Simulation summary

With r2SCAN+rVV10, we obtain for tricarbonyl(trimethylenemethane)ruthenium adsorbed on a full inhibitor layer of pyridine (bound by pyridine → pyridine*; 2.5 per nm²), less one molecule per cell, on bare Ru(0001) (1.57 nm² cell) (remark: not checked against measurements) a molecular adsorption energy (negative if bound) of -3.12 eV.

Calculations on H2 adsorbed on Mo (110), bare (slab cell with a surface area of 1.12 nm²) with r2SCAN+rVV10 yield a molecular adsorption energy (negative if bound) of -0.50 eV.